First-principles data

crystal & case & theory & remark & result \\
\hline
AlCl3 on hydroxylated α-cristobalite SiO2(101) with 4.9 Q3 silanols per nm² & 0.61 intact molecules per nm² & RPA+rSE@PBEsol//r2SCAN+rVV10 & not checked against measurements; counts from the monomer, though the vapour can be largely dimers & adsorption energy (negative if bound) -1.61 eV \\
AlHF2 on the (110) surface of molybdenum & - & r2SCAN+rVV10//rev-vdW-DF2 & the same calculation in rev-vdW-DF2 missed its lab check; a bond is so stretched that an adsorbate may be little more than its pieces & adsorption energy (negative if bound) -2.80 eV; formation energy (against Al(s), HF(g) and H2(g)) -4.97 eV \\
octafluorocyclobutane adsorbed on hydroxylated anatase TiO2(001), with 4.7 terminal OH per nm² & 0.78 intact molecules per nm² & ωB97M-V//r2SCAN+rVV10 & not checked against measurements; the real surface's reconstruction is left out & adsorption energy (negative if bound) -0.48 eV \\
O3 on GaN(0001) with the top Ga atoms 75% OH- and 25% H2O-covered & 0.95 intact molecules per nm² & r2SCAN+rVV10 & not checked against measurements; the slab has an unscreened polarization field; the surface is metastable, as it has a lower form & adsorption energy (negative if bound) -0.32 eV \\